First-principles data

formula, space group, method, result
cesium hexafluoroplatinate(IV), Fm-3m, vdW-DF-C09, calculated direct band gap 2.738 eV
ZrTa2Pt2Se10, P-3m1, HSE06+D3(BJ), mean density of states in a window of roughly ±0.4 eV centred on E_F 0.231 states/eV per atom